First-principles data

At the ωB97X-D3(BJ) level, the activated complex of the gas-phase reaction in which SiHCl3 silylates HfF4 to yield Hf(SiCl3)F3 and HF (singlet PES) shows a length of the developing hydrogen–fluorine bond of 1.05 Å and a Mayer bond index for the forming H-F bond of 0.61.
At the ωB97X-D3(BJ) level, the gas-phase protonolysis TS for Ti(NH2)3F + NH3 → Ti(NH2)4 + HF (singlet PES) shows a length of the developing hydrogen–fluorine bond of 1.05 Å and a Mayer bond index for the forming H-F bond of 0.64.
According to ωB97X-D3(BJ), the gas-phase reaction IrF5I + HI → IrF4I2 + HF has a H-F bond length in the second product (bond formed by the reaction) of 0.93 Å and a Mayer bond order of the new H-F bond in the second product of 0.97.